First-principles data

BiNi₂ in Fd3̄m by SevenNet-0 (machine-learned potential) -> heat of formation 0.2 eV per atom
PbPtSeTe in Pmn2₁ by SCAN+rVV10 -> heat of formation -0.3 eV per atom
AlSc₂LaN₄ in Pmmm by DFT (LDA) (remark: doubtful: it includes the strain energy of another functional's geometry) -> heat of formation -1.7 eV per atom
AlHg₂AgTe₄ in I4̄2m by DFT (PBEsol) -> heat of formation -0.2 eV per atom
Zn₃Mg₂O₅ in I4/mmm by DFT (r2SCAN) -> heat of formation -2.2 eV per atom
PbPdLa in P6₃mc by DFT (LDA) (remark: doubtful: it includes the strain energy of another functional's geometry) -> heat of formation -0.7 eV per atom
AuGaS2 in R-3m by DFT (PBEsol) -> heat of formation -0.4 eV per atom
Pb₃CdSe₄ in Pm3̄m by hybrid DFT (HSE06) -> heat of formation -0.6 eV per atom
H₂Pb₂Se₂BrCl in Cm by r2SCAN+rVV10 -> heat of formation -0.6 eV per atom
Mo₂NbC₂ in R3̄m by DFT (r2SCAN) -> heat of formation -0.3 eV per atom
InPd₂Ti in Fm3̄m by rVV10 -> heat of formation -0.5 eV per atom
Mg₄SrS₃O₂ in Cm by DFT (LDA) (remark: doubtful: it includes the strain energy of another functional's geometry) -> heat of formation -2.1 eV per atom
AlNi₅ in Cmmm by MACE-MPA-0 (machine-learned potential) -> heat of formation -0.3 eV per atom
CaVO3 in Cmcm by DFT (PBEsol) -> heat of formation -2.8 eV per atom
CdBa₂B₂O₆ in C2/m by MACE-MPA-0 (machine-learned potential) -> heat of formation -2.6 eV per atom
AlCu₅ in F4̄3m by DFT (PBEsol) -> heat of formation 0.0 eV per atom
Pb2BiNbO6 in C2/m by MACE-MPA-0 (machine-learned potential) -> heat of formation -1.8 eV per atom
SnZrS₂Se₂ in P3̄m1 by PET-OMat-S (machine-learned potential) (remark: doubtful: it includes the strain energy of another functional's geometry) -> heat of formation -0.9 eV per atom
ScInN2 in R3m by AM05 (remark: doubtful: it includes the strain energy of another functional's geometry) -> heat of formation -0.8 eV per atom
SnCdCuAgSe₃S in P1 by DFT (PBEsol) -> heat of formation -0.3 eV per atom
Ti4CN3 in Amm2 by hybrid DFT (HSE06) -> heat of formation -1.2 eV per atom
FrCsRhF5 in Pmmm by rMS-RPBEl -> heat of formation -2.1 eV per atom
ZrRuRhGa in F-43m by hybrid DFT (HSE06) -> heat of formation -1.0 eV per atom
IrRhIn2 in Fm-3m by DFT (PBEsol) -> heat of formation -0.2 eV per atom